Within DFT-r2SCAN, SrNbO3 (space group P-1) is found to have a magnetic moment of 0.00 μB per atom. W2Cs3Si2N8 (space group Pmm2) was studied in DFT-r2SCAN, where its average volume per atom equals 18.8 Å³ per atom. Within r2SCAN+rVV10, without spin-orbit coupling, over all directions, calcite-type indium orthoborate (space group R-3c) is found to have an average electron effective mass of 0.45 m_e. Within DFT-r2SCAN, Sn3SiO5 (space group Cc) is found to have a shear modulus μ of 21 GPa and an elastic modulus of 52 GPa. Within DFT-r2SCAN, CdMg2Sb2(100) (space group Ibca) is found to have a specific surface energy of 0.49 J/m2. The (001) surface of NaTi2Ta4Bi2 (space group I4/mmm) was studied in PET-MAD, on structures that it relaxed and DFT didn't (remark: on (001), next to Na), where its dissociative adsorption barrier of gas-phase H2 (MLIP, on MLIP-relaxed structures) equals 1.72 eV, its energy of the H2 dissociation transition state, optimised and evaluated with a machine-learned interatomic potential equals 1.72 eV and its co-adsorption energy of neighbouring H2 fragments from a machine-learning interatomic potential at its own optimised geometries equals 0.60 eV. TiMoRe2 (space group Fm-3m) was studied in DFT-r2SCAN, where its theoretical density equals 14.23 g/cm^3, its ΔE vs. competing phases equals -30 meV per atom, its cohesive energy E_c equals 6.69 eV/atom and its DOS at the Fermi level equals 0.32 per eV per atom. Within G0W0 with spin-orbit coupling, CdAg2SiTe2Se2 (space group C2) is found to have a calculated VBM–CBM gap of 1.31 eV. Dy2CaSe4 (space group P2/m) was studied in DFT-HSE06 (remark: 4f levels left out), where its calculated smallest direct gap equals 1.86 eV. Within DFT-r2SCAN, wurtzstannite copper cadmium germanium sulfide is found to have a shear modulus μ of 30 GPa and an elastic modulus of 79 GPa. BaB2O4 (barium borate) (space group Pbcn) was studied in r2SCAN+rVV10, where its E_f equals -2.92 eV/atom. Within r2SCAN+rVV10, RuSc6NaI12 (space group P1) is found to have an E_f of -1.27 eV/atom. ULa2BaO7 (space group Cmcm) was studied in PBE0, where its magnetic moment equals 0.00 μB per atom. Be2MgN2 (space group P-3m1) was studied in DFT-HSE06, where its calculated VBM–CBM gap equals 5.41 eV. Within r2SCAN+U, MoBO3 (space group R-3c) is found to have a B_0 of 192 GPa. Within DFT-HSE06, Be8CuAg15Ge8O32 (space group I-4) is found to have an average volume per atom of 11.8 Å³ per atom.